Calculations on the transition state for diffusion of P into the Si-terminated NbSi2(10-12) surface (1.0 P atoms/nm², between its most stable site up to 2.15 Å deep and that 2.15 to 4.3 Å deep) with rev-vdW-DF2 (remark: the saddle leads to a state with a displaced host atom) yield a vertical offset of P above the highest atoms of the clean substrate of -1.17 Å, a P–Si nearest-neighbour distance of 2.25 Å, a P–Nb nearest-neighbour distance of 2.46 Å and a Bader effective charge of P of -1.40 e.